formula, space group, functional, result
monoclinic RbGdBeF6, P21/m, r²SCAN, mean spins with what they induce (Gd) 7 μB
triclinic C8H12O2, P-1, r²SCAN+rVV10, shear modulus 6.1 GPa; Young's modulus 15.5 GPa; Poisson ratio 0.28; density 1.34 g/cm³; hydrostatic bulk modulus 11.5 GPa; universal anisotropy index 3.3
Mg2TlIn, R-3m, r²SCAN, field gradient Vzz (In) -14.5 ×10²¹ V/m²; field gradient's asymmetry (In) 0.00; quadrupole coupling size (In) 271 MHz; highest NQR line (In) 45.2 MHz
orthorhombic Nb14MoRu, Cmmm, r²SCAN, interband ε2 (3 eV) 20; interband ε2 (5 eV) 19